First-principles data

a-InGaZnO4 model prepared by cooling at 270 K/ps, Zn atom (bonded to 4 O; 2.46 Å from the defect) at an O vacancy (charge +2; the missing O was bonded to 1 In, 1 Ga and 2 Zn; nearest metals In at 2.2 Å, Ga at 2.4 Å, Zn at 2.4 Å, Zn at 2.5 Å and In at 3.6 Å) by LAK on r2SCAN geometries (remark: such values missed their lab check; a learned potential made the glass) → ⁶⁷Zn quadrupolar coupling constant C_Q 43.4 MHz